{"formula": "PdMg11Ca", "sg": "C2/m", "xc": "DFT (r2SCAN)", "imaginary part of the dielectric constant due to interband transitions at 0.5 eV": 131, "imaginary part of the dielectric constant due to interband transitions at 0.75 eV": 63, "imaginary part of the dielectric constant due to interband transitions at 1 eV": 38, "imaginary part of the dielectric constant due to interband transitions at 1.25 eV": 27, "imaginary part of the dielectric constant due to interband transitions at 1.5 eV": 21, "imaginary part of the dielectric constant due to interband transitions at 2 eV": 13}
{"formula": "Sr2PAt", "sg": "R-3m", "xc": "r²SCAN+rVV10", "enthalpy of formation [eV/atom]": -1.58}
{"formula": "Ti3Hf2N4", "sg": "P-3m1", "xc": "DFT (r2SCAN)", "average atomic basin volume of hafnium from Bader analysis [Å3]": 10.6, "average atomic basin volume of titanium from Bader analysis [Å3]": 11.7, "average atomic basin volume of nitrogen from Bader analysis [Å3]": 11.7}
{"formula": "Ag2Nb2P6O21", "sg": "P63/m", "xc": "hybrid DFT (HSE06)", "computed lowest direct bandgap [eV]": 2.60, "computed band gap with SOC [eV]": 2.50}